Simulation summary

Crystal  Space group  Functional  Result
Li3CeY2Te6  C2/m  r2SCAN+rVV10 shifted to the HSE06 gap  refractive index n for 589 nm light polarised normal to (001) 2.60; refractive index at 589 nm for light polarized along a 2.72; n (E ∥ b, λ = 589 nm) 2.72
KTlGeSe3  C2/m  r2SCAN+rVV10 shifted to the HSE06 gap  n (E ∥ b, λ = 589 nm) 2.80; index of refraction at 26° to the a-axis for a wavelength of 589 nm 2.88; refractive index at 589 nm at 59° to the c axis 3.05
K3V(PO4)2  P-3m1  r2SCAN+U shifted to the HSE06 gap  RI at 589 nm (polarization ⊥ c) 1.70; refractive index for 589 nm light polarised parallel to the c-axis 1.68
BaCa2MgCl8  P2/m  r2SCAN+rVV10 shifted to the HSE06 gap  index of refraction at 13° to the a-axis for a wavelength of 589 nm 1.69; refractive index at 589 nm at 14° to the c axis 1.70; n (E ∥ b, λ = 589 nm) 1.72